Simulation summary

Q: What does ωB97M-V//r2SCAN+rVV10 give for the reaction In* + 3 F* + 3 SiBr4(g) → In vacancy + InBr3(g) + 3 SiFBr3(g) at a top In atom (originally bonded to 3 O and 3 F) on fluorinated bixbyite In₂O₃(111), F areal density 3.4 × 10¹⁴ cm⁻² (1.78 nm² cell) (remark: r2SCAN+rVV10 missed its lab check on which materials etch)?
A: The ΔE_rxn per atom removed (overall reaction) is 2.52 eV.

Task: estimate the a collision-limit estimate on ωB97M(2)//PBE0-D3(BJ) result for the gas-phase reaction In(hfac) → In + hfac (hfac: hexafluoroacetylacetonato) (remark: not checked against measurements; spin-orbit coupling is treated only roughly).
Answer: log₁₀ of the upper-bound high-pressure-limit rate coefficient in s⁻¹ at 200 °C -28.6, log₁₀ of the upper-bound high-pressure-limit rate coefficient in s⁻¹ at 300 °C -20.6 and log₁₀ of the upper-bound high-pressure-limit rate coefficient in s⁻¹ at 400 °C -14.9

Task: estimate the transition-state theory on rev-vdW-DF2//r2SCAN+rVV10 result for the reaction Hf(NMe2)4 → HfC8H24N4(H)* (in which the surface's O-H bond parts, with what it took from the surface in brackets; Hf(NMe2)4 = tetrakis(dimethylamido)hafnium) at a full inhibitor layer of butanethiol (bound by BuSH + OH* → C4H9S* + H2O; 3.3 per nm²) on non-crystalline HfO₂ with 6.7 surface OH groups per square nanometer (1.19 nm² cell, gas at 10 Pa) (remark: not checked against measurements; one patch of a glass that a learned potential made; the product can fall back, so it assumes a further step that takes 1 s; with estimated vibrations).
Answer: log10 of the net rate per site in s⁻¹ at 150 °C, ignoring competing reactions -6.0, log10 of the net rate per site in s⁻¹ at 250 °C, ignoring competing reactions -8.8 and log10 of the net rate per site in s⁻¹ at 350 °C, ignoring competing reactions -10.8

Task: estimate the DD-r2SCAN result for Tiᵢ in gallium nitride (in its lowest form at each charge) (remark: not checked against measurements).
Answer: relaxation volume in charge state +3 with the Fermi level at the valence band maximum 16.1 Å³, relaxation volume at charge +3, Fermi level at the bottom of the conduction band 34.2 Å³, sensitivity of the defect formation energy to biaxial tensile strain in the (001) plane, charge state +3, electron chemical potential at the VBM -420 meV/% and formation energy change per unit tensile strain under [100] uniaxial stress, q = +3, EF at the valence band maximum -141 meV/%